an added Mo atom in a-SrTiO3 (defect charge +6, EF at mid-gap, mean over cells (lowest-energy site in each)) was studied in r2SCAN+rVV10 on r2SCAN geometries (remark: not checked against measurements; a learned potential made the glass), where its solution energy with respect to elemental bulk Mo equals -0.08 eV and its solution energy with a gas-phase Mo atom as reference equals -6.06 eV.
Within PBEsol on r2SCAN geometries, interstitial Ir in OH-containing a-SiO2 at one OH group per six Si (defect charge +2, EF at mid-gap, mean over cells (lowest-energy site in each)) (remark: not checked against measurements; the glass is a bond-switching model) is found to have a solution energy with respect to elemental bulk Ir of 7.40 eV and a solution energy with a gas-phase Ir atom as reference of -0.98 eV.
One He atom in GeO2 with an amorphous structure (most stable location in one simulation box, center-to-nearest-atom distance in undisturbed glass: 3.09 Å, shortest contact: He···O 3.08 Å) was studied in r2SCAN on r2SCAN+rVV10 geometries (remark: not checked against measurements; a learned potential made the glass), where its insertion energy (from the gas phase, negative when bound) equals 0.00 eV.
Within r2SCAN, the Be_Ta defect in hexagonal TaN (P-6m2) (chemical potentials bounded by the elemental phases or spontaneous vacancy formation, competing compounds not considered) (remark: not checked against measurements) is found to have a heat of solution of bulk beryllium at the Ta-rich limit of 3.69 eV and a heat of solution of bulk beryllium at the N-rich limit of 1.04 eV.
Within PBEsol on r2SCAN geometries, interstitial Hf in a-SiN:H with 20 at.% H (defect charge +2, EF at mid-gap, mean over cells (lowest-energy site in each)) (remark: not checked against measurements; the glass is a bond-switching model) is found to have a solution energy with respect to elemental bulk Hf of 0.64 eV and a solution energy with a gas-phase Hf atom as reference of -6.42 eV.
One CO molecule in GeS2 with an amorphous structure (most stable location in one simulation box, center-to-nearest-atom distance in undisturbed glass: 3.59 Å, shortest contact: O···S 3.32 Å) was studied in r2SCAN on r2SCAN+rVV10 geometries (remark: not checked against measurements; a learned potential made the glass), where its insertion energy (from the gas phase, negative when bound) equals -0.08 eV.
an added W atom in a-Zr2Al2O7 (defect charge +5, EF at mid-gap, mean over cells (lowest-energy site in each)) was studied in PBEsol on r2SCAN geometries (remark: not checked against measurements; a learned potential made the glass), where its solution energy with respect to elemental bulk W equals 1.75 eV and its solution energy with a gas-phase W atom as reference equals -7.39 eV.
Within RPBE on r2SCAN geometries, the Ir_i defect in cubic ZrC (Fm-3m) (remark: not checked against measurements; it pushes an atom of C off its site) is found to have an Ir defect formation energy (reference: elemental bulk Ir) of 6.72 eV.
One B atom captured by the N monovacancy in trigonal V2N (P-31m) (most stable of the inequivalent N sites, B next to 6 V, N vacancy formation counted, B source B2H6 → H2, removed N referenced to pure N) was studied in RPBE on rescaled r2SCAN geometries (remark: not checked against measurements), where its E_sol (no ZPE) equals 1.76 eV and its ZPE-corrected solution energy (ZPE from r2SCAN) equals 1.46 eV.
Within r2SCAN, the Fe_Nb defect in tetragonal Nb4N3 (I4/mmm) (most favorable crystallographically distinct site, rich conditions limited only by the pure elements or spontaneous vacancies, no other intermetallics or compounds included) (remark: not checked against measurements) is found to have a heat of solution of bulk iron at the Nb-rich limit of 1.87 eV and a heat of solution of bulk iron at the N-rich limit of 0.24 eV.
an extra Co atom in amorphous In2O3 (charge -1, Fermi level at mid-gap, mean over cells' lowest sites) was studied in PBEsol on r2SCAN geometries (remark: not checked against measurements; a learned potential made the glass; charge or spin leaves the guest in some cells), where its solution energy with respect to elemental bulk Co equals 0.71 eV and its solution energy with a gas-phase Co atom as reference equals -5.11 eV.
The Bi_Ni defect in cubic NiSi2 (Fm-3m) was studied in r2SCAN (remark: not checked against measurements), where its dissolution energy of Bi with elemental bulk Bi and Ni as reference states equals 7.83 eV.
Within PBEsol on r2SCAN geometries, the Ag_Al defect in tetragonal NbAl3 (I4/mmm) (most favorable crystallographically distinct site, rich conditions limited only by the pure elements or spontaneous vacancies, no other intermetallics or compounds included) (remark: not checked against measurements) is found to have a heat of solution of bulk silver at the Nb-rich limit of 0.29 eV and a heat of solution of bulk silver at the Al-rich limit of 0.86 eV.
Within PBEsol on r2SCAN geometries, the Sb_N defect in tetragonal Mo2N (I4_1/amd) (remark: not checked against measurements; the host's order may not be its lowest; the perfect host can distort, which makes this less sure) is found to have a solution energy of Sb relative to bulk Sb and N2 of 8.59 eV.
The Rh_i defect in tetragonal IrO2 (P4_2/mnm) was studied in r2SCAN (remark: not checked against measurements), where its Rh defect formation energy (reference: elemental bulk Rh) equals 4.92 eV.
Ni on Si's site in TiSi (Pnma) (rich limits set by the pure elements or spontaneous vacancies, ignoring other compounds) was studied in r2SCAN (remark: not checked against measurements), where its heat of solution of bulk nickel at the Ti-rich limit equals -0.73 eV and its heat of solution of bulk nickel at the Si-rich limit equals 0.88 eV.
Within RPBE on r2SCAN geometries, the Bi_Ti defect in hexagonal Ti (P6_3/mmc) (remark: not checked against measurements) is found to have a Bi defect formation energy (reference: elemental bulk Bi) of 0.00 eV.
Within r2SCAN, Si on N's site in VN (P-6m2) (rich limits set by the pure elements or spontaneous vacancies, ignoring other compounds) (remark: not checked against measurements) is found to have a heat of solution of bulk silicon at the V-rich limit of 4.31 eV and a heat of solution of bulk silicon at the N-rich limit of 7.02 eV.
Within HSE06 on r2SCAN geometries, an added Ru atom in a-GeSe (defect charge +4, EF at mid-gap, mean over cells (lowest-energy site in each)) (remark: not checked against measurements; a learned potential made the glass; charge or spin leaves the guest in some cells) is found to have a solution energy with a gas-phase Ru atom as reference of -4.45 eV.
an added Co atom in a-GeSe (defect charge +2, EF at mid-gap, mean over cells (lowest-energy site in each)) was studied in PBEsol on r2SCAN geometries (remark: not checked against measurements; a learned potential made the glass), where its solution energy with respect to elemental bulk Co equals 0.06 eV and its solution energy with a gas-phase Co atom as reference equals -5.76 eV.
an added K atom in a-Ni50Ta50 (starting positions at the largest voids, after relaxation, mean over sites) was studied in PBEsol on r2SCAN geometries (remark: not checked against measurements; a learned potential made the glass), where its solution energy with respect to elemental bulk K equals 5.88 eV and its solution energy at the saddle point of the lowest-barrier hop, relative to bulk K equals 7.28 eV.
Interstitial He in WN (Pm-3m) (most stable site, He next to 6 N, He taken from He gas) was studied in r2SCAN (remark: not checked against measurements), where its E_sol (no ZPE) equals 1.52 eV and its solution energy E_sol including zero-point energy equals 1.65 eV.
Within optB86b-vdW on r2SCAN geometries, the Si_Ti defect in cubic RuTi (Pm-3m) (remark: not checked against measurements) is found to have a dissolution energy of Si with elemental bulk Si and Ti as reference states of -0.17 eV.
an added Sr atom in a-Ta2O5 (defect charge +2, EF at mid-gap, mean over cells (lowest-energy site in each)) was studied in r2SCAN+rVV10 on r2SCAN geometries (remark: not checked against measurements; a learned potential made the glass), where its solution energy with respect to elemental bulk Sr equals -6.37 eV and its solution energy with a gas-phase Sr atom as reference equals -8.35 eV.
Within r2SCAN, Sc on Ti's site in Ti2N (P42/mnm) (remark: not checked against measurements) is found to have a dissolution energy of Sc with elemental bulk Sc and Ti as reference states of 0.45 eV.
Within RPBE on rescaled r2SCAN geometries, the F–vacancy complex in cubic Nb (Im-3m) (F neighboring 5 Nb, incl. vacancy formation, μ_F from F2(g)) (remark: not checked against measurements) is found to have an E_sol (no ZPE) of -0.47 eV and a ZPE-corrected solution energy (ZPE from r2SCAN) of -0.45 eV.
Within r2SCAN, the Zr_Hf defect in hexagonal Hf (P6_3/mmc) (remark: not checked against measurements) is found to have a Zr defect formation energy (reference: elemental bulk Zr) of 0.01 eV.
Within optB86b-vdW on r2SCAN geometries, the W_i defect in orthorhombic ZrSi2 (Cmcm) (remark: not checked against measurements) is found to have a W defect formation energy (reference: elemental bulk W) of 2.08 eV.
Within RPBE on r2SCAN geometries, the K_W defect in cubic W (Pm-3n) (lowest-energy inequivalent site) (remark: not checked against measurements) is found to have a K defect formation energy (reference: elemental bulk K) of 8.10 eV.
The Zn_Mo defect in cubic Mo3Al (Pm-3n) (chemical potentials bounded by the elemental phases or spontaneous vacancy formation, competing compounds not considered) was studied in PBEsol on r2SCAN geometries (remark: not checked against measurements), where its heat of solution of bulk zinc at the Mo-rich limit equals 1.65 eV and its heat of solution of bulk zinc at the Al-rich limit equals 1.33 eV.
The Rh_Nb defect in cubic NbC (Fm-3m) (chemical potentials bounded by the elemental phases or spontaneous vacancy formation, competing compounds not considered) was studied in optB86b-vdW on r2SCAN geometries (remark: not checked against measurements), where its heat of solution of bulk rhodium at the Nb-rich limit equals 2.45 eV and its heat of solution of bulk rhodium at the C-rich limit equals 2.32 eV.
a single Y interstitial in H-free a-SiOC containing 9% C (charge 0 e, most stable site in each amorphous cell, cell-averaged) was studied in HSE06 on r2SCAN geometries (remark: not checked against measurements; the glass is a bond-switching model), where its solution energy with a gas-phase Y atom as reference equals -4.38 eV.